Simulation summary

Within r2SCAN + spin-orbit coupling, Tl₂(HF₂)F (#71) is found to have a band gap E_g including spin-orbit coupling (r2SCAN) of 3.22 eV.